Within r2SCAN on HSE06 geometries, Al on Hf's site in HfO2 in Pca21 (charge 0, spin 1/2, about C1 symmetry, nucleus: O with 3 Hf at 2.01 to 2.22 Å, 2.67 Å from the atom with the most spin) (remark: a lower, rearranged state exists; the electron may be partly the host's own) is found to have a quadrupole coupling eQVzz/h of ¹⁷O of 1.76 MHz and a net spin on the atom (in its Voronoi cell) of 0.068 electrons.

Within r2SCAN on HSE06 geometries, a Fe_{i} center in α-quartz SiO2 (charge +2, spin 2, about C1 symmetry, nucleus: O with 2 Si at 1.64 to 1.66 Å, 2.46 Å from the atom with the most spin) is found to have a quadrupole coupling eQVzz/h of ¹⁷O of -4.63 MHz and a net spin on the atom (in its Voronoi cell) of 0.030 electrons.